Calculated properties

Calculations on InAl5Se5S in Cm with rev-vdW-DF2 yield a directionally averaged hole effective mass (harmonic mean) of 0.386 mₑ.